hexagonal Lu3Al(20-21) slab (P63/mmc); r2SCAN; specific surface energy: 1.2 J/m^2
monoclinic InNb3O9(011) slab (Pc); r2SCAN+rVV10; specific surface energy: 1.2 J/m^2
tetragonal Ta2Au(310) slab (P42/mnm); r2SCAN; specific surface energy: 2.4 J/m^2
tetragonal PdB2O4(211) slab (I-42d); r2SCAN (remark: may be polar); specific surface energy: 1.3 J/m^2
hexagonal AgVS2(10-11) slab (P63/mmc); r2SCAN; specific surface energy: 0.9 J/m^2
rhombohedral BaPbHf2O6(01-15) slab (R3); r2SCAN; specific surface energy: 1.3 J/m^2
orthorhombic BiOS(111) slab (Cmce); r2SCAN+rVV10; specific surface energy: 0.6 J/m^2
monoclinic InGa2Sb3(33-1) slab (Cc); r2SCAN+rVV10; specific surface energy: 0.6 J/m^2
hcp cobalt(20-21) slab; r2SCAN; specific surface energy: 2.5 J/m^2; vs expt.: Co (β (HCP), P63/mmc): mean surface energy 2.1 J/m²
orthorhombic dinitrogen monoxide(001) slab (Pnma); r2SCAN+rVV10; specific surface energy: 0.1 J/m^2
Cu2HgSiTeS3 (Cm), (110) surface; r2SCAN+rVV10; specific surface energy: 0.5 J/m^2
rhombohedral V3Mn3Si2(13-41) slab (R32); r2SCAN; specific surface energy: 2.3 J/m^2
CsAu3Te3 (Pm-3n), (110) surface; r2SCAN+rVV10; specific surface energy: 0.3 J/m^2
triclinic Mg4GeN4(101) slab (P-1); r2SCAN; specific surface energy: 1.6 J/m^2
orthorhombic Er3Tl(100) slab (Pnma); r2SCAN; specific surface energy: 1.1 J/m^2
Sc5SnTe5 (C2/m), (010) surface; r2SCAN+rVV10; specific surface energy: 0.6 J/m^2